Calculated properties

1. CrWSi4 (100) surface in #12, 11.5-Å-thick slab: DFT-PBE (remark: doubtful: it includes the strain energy of another functional's geometry) surface formation energy 2.36 J/m²